Computed values

Compound	Space group	System	Functional	Remark	Result
α-aluminum(III) oxide	R-3c, #167	C-Ge pair (C_Al–Ge_Al), charge +2, C3 symmetry, local vibrational mode: the highest of 2, 2-fold degenerate	DFT (r2SCAN)	its lab check passed, but had no case like this	harmonic wavenumber 1397 cm^-1; harmonic mode frequency computed with fewer finite displacements for comparison across exchange-correlation functionals 1399 cm^-1; harmonic LVM frequency (defect carbon as ¹³C instead of ¹²C) 1356 cm^-1
H-terminated Si(110)	-	reaction GeH2(g) + H* → GeH3* (insertion in a surface bond) at a surface Si atom, 1.25 nm² surface cell	r2SCAN+rVV10	not checked against measurements	pre-reaction adsorption energy, negative when bound -0.92 eV; E(product) − E(separated reactants) -2.19 eV
Si-O bond-breaking step in wet etching of low-k SiCOH (modeled by the Si(CH3)(OH)2-OSi(OH)3 cluster) by aqueous HF2⁻	-	3 extra explicit H2O, [etchant] = 1 M, associative pathway	ωB97M-V/SMD//B3LYP-D4	this method missed its lab check	ΔE_elec of the reactant complex vs. separated reactants -76.8 kJ mol⁻¹; electronic energy of the first transition state (Si–F bond formation with hydrogen transfer) with respect to the isolated reactants -31.3 kJ mol⁻¹; electronic energy of intermediate 1 (adduct) referenced to the infinitely separated reactants -36.1 kJ mol⁻¹; electronic energy of the hydrogen-transfer transition state (TS2) referenced to the infinitely separated reactants -33.2 kJ mol⁻¹; electronic energy of the addition intermediate Int2 relative to the separated-reactant asymptote -41.6 kJ mol⁻¹; electronic energy of the third saddle point (Si-O breaking) relative to the separated-reactant limit -39.1 kJ mol⁻¹
2H-MoTe2 (P63/mmc) with Re on 4.17% of the Mo sites (5.4×10²⁰ cm⁻³)	-	bulk layered crystal, periodic array of neutral dopants, at the undoped r2SCAN+rVV10 lattice, site symmetry mm2, no spin-orbit coupling	r2SCAN on r2SCAN+rVV10 geometries	not checked against measurements	calculated bandgap of the undoped material 0.878 eV
amorphous SiO2 with 4.1 OH per nm²	-	tetrakis(dimethylamido)hafnium adsorbed on a full inhibitor layer of acetic acid (bound by AcOH + OH* → C2H3O2* + H2O; 3.4 per nm²), 1.45 nm² cell	transition-state theory on ωB97M-V//r2SCAN+rVV10	not checked against measurements; one patch of a glass that a learned potential made; the slab has a lower form; with estimated vibrations	kB T² d ln k_des/dT for molecular desorption at 250 °C 1.06 eV; log10 of the molecular desorption rate constant in s⁻¹ at 150 °C 9.6; log10 of the molecular desorption rate constant in s⁻¹ at 250 °C 12.0
zero-bias MIM junction of FE Hf0.5Zr0.5O2(001) (Pca2_1) with Mo(110) on both sides	-	8 cation planes thick, ordered alloy, bcc Mo strained to fit the film, abrupt single-domain model, polarization counted from cubic fluorite, with 1/2 O removed for each outermost cation at its top interface	r2SCAN+rVV10	not checked against measurements	difference in average electron barrier height of the two interfaces (polarization up minus down) -0.19 eV; net energy change on reversing the polarization from down to up 0.17 J/m²; top-electrode voltage at which both polarization states are equally stable (to first order) -0.17 V
gas-phase reaction PH2Br → PH2 + Br	-	-	CCSD(T)//PBE0-D3(BJ)	-	BDE_298 262.1 kJ mol⁻¹
β-trisilicon tetranitride	P6_3/m, #176	Y atom occupying a Si lattice site, total magnetic moment 2 μB for q = +1 and 1 μB for q = 0	hybrid DFT (HSE06)	it has rearranged away from the named sites; such barriers missed their lab check, and real ones can be far lower	classical hole capture barrier at charge 0 from the configuration coordinate diagram 0.05 eV; ΔEb for h⁺ capture (Marcus), initial charge state 0 0.06 eV
antimony atom replacing tin in a free-standing 1T-SnSe2 monolayer	-	-	hybrid DFT (HSE06)	-	highest thermodynamically stable charge state 1 e; lower end of the range of stable charges -1 e
amorphous HfO2 with 6.7 OH per nm²	-	reaction O-H* + Hf(MeCp)2Me(OMe) → O-Hf(MeCp)2(OMe)* + CH4 (Hf(MeCp)2Me(OMe) = methoxo(methyl)bis(methylcyclopentadienyl)hafnium) at a full inhibitor layer of trimethoxy(propyl)silane (bound by Si(nPr)(OMe)3 + H* → SiC5H13O2* + CH4O; 2.5 per nm²), less one molecule per cell,, 1.19 nm² cell, gas at 10 Pa	transition-state theory on HSE06-D3(BJ)//r2SCAN+rVV10	not checked against measurements; a spectator ligand has slipped on or left its metal; one patch of a glass that a learned potential made; with estimated vibrations	log10(r_net / s⁻¹) per site at 150 °C, competing reactions neglected -15.5; log10(r_net / s⁻¹) per site at 250 °C, competing reactions neglected -13.4; log10(r_net / s⁻¹) per site at 350 °C, competing reactions neglected -12.0
monoclinic zirconium(IV) oxide	-	As atom occupying a Zr lattice site, charge state -1, free-carrier scattering neglected, directionally averaged	r2SCAN + T-matrix and Boltzmann transport	this method missed its lab check on dopants that give free carriers; the defect's scattering is probably a little low; the host's anharmonic force constants fit less well than usual	lattice contribution to the thermal conductivity at 300 K with 1 × 10¹⁷ defects per cm³ 10.8 W m⁻¹ K⁻¹; κ_lat(300 K) at a defect concentration of 1×10¹⁸ cm⁻³ 10.8 W m⁻¹ K⁻¹; lattice thermal conductivity at 300 K for a defect concentration of 1 × 10¹⁹ cm⁻³ 10.6 W m⁻¹ K⁻¹; κph (T = 300 K, N_def = 1 × 10²⁰ cm⁻³) 9.74 W m⁻¹ K⁻¹; lattice thermal conductivity (LTC) with 1 × 10^21 defects/cm^3 at T = 300 K 6.43 W m⁻¹ K⁻¹
HfSi2	Cmcm	Hf vacancy	RPBE + defect scattering theory	not checked against measurements	orientationally averaged specific residual resistivity (dilute limit) 34.1 μΩ cm per at.%
*TiI → *Ti + *I on TiSi2(021) (C49 phase, Si-terminated, a < c < b)	-	-	optB88-vdW//rev-vdW-DF2	the same calculation in rev-vdW-DF2 missed its lab check; the surface itself rearranges	intrinsic activation energy of the surface step, from the adsorbed reactant 0.79 eV
Sr2LiGe3	Pnnm, #58	relaxed using the r2SCAN functional, c the shortest axis and b the longest	LAK + Boltzmann transport with a constant relaxation time	the same calculation in r2SCAN missed its lab check on Hall coefficients for a constant mean free path; so anisotropic that a polycrystal's value can lie far from the mean; numerically unsure, as it hardly conducts in one direction	ordinary low-field Hall coefficient RH for B ∥ a at 295 K (negative for electrons) 8.96 ×10⁻¹⁰ m³/C; ordinary Hall coefficient R0 at 295 K in a weak field parallel to b (negative for electron-like carriers) 15.5 ×10⁻¹⁰ m³/C; 295 K low-field ordinary Hall coefficient (B along c, electrons negative, holes positive) 30.4 ×10⁻¹⁰ m³/C; orientation-averaged normal Hall coefficient at 295 K (low field, negative for n-type conduction) 18.3 ×10⁻¹⁰ m³/C
amorphous In-Ga-Zn oxide (In:Ga:Zn = 1:1:4)	-	Ga atom (bonded to 4 O; 2.48 Å from the defect) at interstitial H (charge -1; as a hydroxyl; nearest metals Zn at 2.4 Å, Zn at 2.5 Å, Ga at 2.5 Å, Ga at 2.8 Å and In at 3.2 Å)	DFT (r2SCAN)	such values missed their lab check; a learned potential made the glass; it may ionize in a larger cell; metals trap two of the electrons, and in HSE06 such forms are almost never as stable as charge +1; includes a lasting rearrangement of the glass	nuclear quadrupole coupling constant C_Q of ⁷¹Ga 18.8 MHz; η (EFG) 0.23
amorphous In2O3	-	In atom (bonded to 6 O; to 5 O without the defect; 2.61 Å from the defect) at interstitial H (charge +1; as a hydroxyl; nearest metals In at 2.6 Å, In at 2.8 Å, In at 2.9 Å, In at 3.2 Å and In at 3.3 Å)	DFT (r2SCAN)	not checked against measurements; a learned potential made the glass; without the cell's charged background, about 0.2 eV higher per unit of positive charge; with the core hole its sign may differ	initial-state ΔBE(In 1s) vs. the In mean in the defect-free film 0.24 eV; ΔEB(In 1s, initial state) with respect to the same site in the defect-free cell 0.03 eV
L12 SnPd3	Pm-3m, #221	r2SCAN-relaxed structure	PBEsol + Boltzmann transport with a constant mean free path	the same calculation in r2SCAN missed its lab check	weak-field ordinary Hall coefficient at 295 K 47.3 ×10⁻¹⁰ m³/C
wurtzite GaN co-doped with Sr (12.5% of cation sites) and Ti (12.5% of cation sites)	-	zero stress, one Ga36Sr6Ti6N48 SQS supercell, coherent switching path through the planar layered-hexagonal structure	r2SCAN+rVV10	-	mean distance moved by the anions relative to the cations 1.258 Å; anion effective charge Z_eff averaged over its displacement -3.03 e
7 C atoms per nm² between two MnP-type NiSi(010) crystals	-	bottom-to-top order, close-packed directions parallel	DFT (r2SCAN)	an idealized interface; a lower structure may exist	average Bader charge of C atoms in the interlayer -2.48 e; min. C-Si interatomic distance, d_min 1.83 Å; min. C-Ni interatomic distance, d_min 1.95 Å
layered hexagonal (held flat) Al0.67Sc0.33N with Be on 2.08% of the cation sites and O on 2.08% of the anion sites	-	stress-free, one quasi-random Al31Sc16BeN47O cell	r2SCAN+rVV10	not checked against measurements	unit-cell dimension a 3.423 Å; unit-cell edge c 4.286 Å
amorphous In-Ga-Zn oxide (In:Ga:Zn = 1:3:6)	-	H atom (neighbours Ga at 1.66 Å (which has 3 O), Zn at 1.78 Å (3 O), Zn at 2.20 Å (3 O); nearest O at 2.70 and 2.72 Å) at an O vacancy holding two H (charge 0; as two H on metals; the missing O was bonded to 1 In, 1 Ga and 2 Zn; nearest metals Ga at 1.8 Å, Zn at 1.8 Å, Zn at 2.5 Å, In at 2.9 Å and Zn at 3.5 Å)	LAK on r2SCAN geometries	such values missed their lab check, which had only other elements; a learned potential made the glass; includes a lasting rearrangement of the glass	quadrupolar coupling C_Q(²H) 0.071 MHz; η (EFG) 0.31
the reaction CCHCHCHCHO* + O* → CCHCHCHCO* + OH* on Rh(211)	-	-	RPBE//rev-vdW-DF2	-	activation barrier with respect to the separately adsorbed reactants 1.60 eV
gaseous MeSH	-	name: methanethiol	ωB97M-V without VV10//ωB97X-D3(BJ)	not checked against measurements	mean static electronic polarisability 5.50 Å^3
zinc-blende Si0.5Ge0.5	-	Fe in an interstitial position, chemically ordered alloy, most stable configuration at every charge state	DFT (r2SCAN)	not checked against measurements	relaxation volume of the defect with charge 0 2.3 Å^3; strain derivative of the formation energy in charge state 0 under tensile biaxial strain in the (001) plane -15 meV/%; ∂E_form/∂ε for [110] uniaxial loading with free lateral relaxation, tensile strain positive, charge 0 -7 meV/%
cubic rocksalt (B1) AlN with calcium and hafnium substituting 25% and 25% of the cations, respectively	-	0 GPa, Al24Ca12Hf12N48 quasirandom supercell, single configuration	DFT (r2SCAN)	not checked against measurements	unit-cell dimension a 4.457 Å
fragmentation of the vapor-phase THF complex Ru(CO)4(C4H8O) on electron capture into a Ru(CO)4⁻ ion and a THF molecule	-	thf: tetrahydrofuran	ωB97M-V//ωB97X-D3(BJ)	not checked against measurements	thermochemical onset at 0 K -1.04 eV
delta-Al3Pd2	P-3m1, #164	-	r2SCAN+SOC	not checked against measurements	square of the intraband plasma energy along the a axis 39.1 eV²; square of the intraband plasma energy along the c axis 24.4 eV²
amorphous InGaZnO4 (cooled at 270 K/ps)	-	O atom (bonded to 1 Ga and 2 Zn; 3.60 Å from the defect) at interstitial H (charge +1; as a hydroxyl; nearest metals Ga at 2.5 Å, Ga at 2.6 Å, Ga at 2.7 Å, In at 2.8 Å and Zn at 2.8 Å)	LAK on r2SCAN geometries	such values missed their lab check; a learned potential made the glass	¹⁷O quadrupole coupling constant (C_Q) 3.62 MHz
polar orthorhombic (space group No. 29) Hf0.5Zr0.5O2 co-substituted with Gd (6.25% of cation sites) and Ge (3.12% of cation sites) plus compensating O-site vacancies (1.56% of O sites)	-	0 GPa, one Zr15Hf14Gd2GeO63 quasirandom supercell, spatially uniform +P to −P switching, tetragonal pathway	HSE06 on r2SCAN+rVV10 geometries	4f levels left out	calculated band gap (at the transition state) 5.2 eV
3C-carborundum	F-43m, #216	N in an interstitial position, 3C polytype, charge +2, spin 1/2, about C2v symmetry, nucleus: Si with 4 C at 1.84 to 1.89 Å, 2.65 Å from the atom with the most spin, mean of 2 alike	DD-PBE0 on HSE06 geometries	-	Voronoi spin population of the atom 0.058 electrons
interstitial H near the interface of SiO2 on Si(001) under 1.5% biaxial tension	-	8.2 Å from interface 1 into the Si, q = +1: bonded to 2 Si, q = -1: bonded to 1 Si	TASK	one site in one model; the same calculation in HSE06 missed its lab check	Et − Ev (+1/-1), Si 0.53 eV
solution-phase oxidation by HO2⁻ of the Si–Si linkage in SiH2(OH)–Si(OH)3 (a cluster mimicking silicon, with water as solvent)	-	3 additional explicit water molecules, 1 M etchant, stepwise oxidation	ωB97M-V/C-PCM//B3LYP-D4	this method missed its lab check	G(reactant complex) − G(separated reactants) at 25 °C -26.0 kJ mol⁻¹; relative Gibbs energy of TS1 (Si-O bond forming and H transfer, 25 °C, separated reactants taken as zero) -5.3 kJ mol⁻¹; ΔGIM relative to the sum of the isolated reactants (adduct intermediate, T = 25 °C) -23.8 kJ mol⁻¹; ΔG‡ of TS2 for Si–O formation with Si–Si cleavage, O–O cleavage and H transfer at 25 °C, measured from the separated reactants 7.1 kJ mol⁻¹; Gibbs free energy change from the separated reactants to the product complex at 25 °C -610.5 kJ mol⁻¹